{"compound": "thermal ALD of Ru on Ru(0001) using RuF5 and CH3CH(CH3)OH", "system": "doses: 10 Pa for 2 s then 100 Pa for 10 s, with 5 s purges", "method": "a mean-field microkinetic model on rev-vdW-DF2 (worse than guessing on published processes)", "remark": "this model missed its lab check; no growth of Ru; that may be false, as this functional puts deposition too far uphill", "net growth per cycle (GPC) of Ru at 100 °C [atoms/nm²]": 0.00, "net growth per cycle (GPC) of Ru at 200 °C [atoms/nm²]": 0.00, "net growth per cycle (GPC) of Ru at 300 °C [atoms/nm²]": 0.00, "net growth per cycle (GPC) of Ru at 400 °C [atoms/nm²]": 0.00}